Computed values

* Ga7Re(BF4)8 in P1, no. 1: HSEsol (remark: the magnetic order is undecided) magnetization M 0.12 μB per atom